Ga2AlPAs2 (P3m1), +1% biaxial strain in the (0001) plane by GW (G₀W₀@PBE) => theoretical bandgap energy 1.30 eV